Simulation summary

Compound, Space group, System, Theory, Remark, Isotropic hf interaction constant a of ⁶⁹Ga [MHz], Axial hyperfine coupling constant b of ⁶⁹Ga (with A∥ = a + 2b) [MHz]
wurtzite GaN, P63mc, "Li on Ga's site next to P on N's site, charge -1, spin 1/2, about C3v symmetry, nucleus: Ga with 3 N at 1.93 to 1.95 Å and 1 P at 2.24 Å, 2.24 Å from the atom with the most spin, mean of 3 alike", DD-PBE0 on HSE06 geometries, the isotropic part lacks core polarization, -19.7, 5.04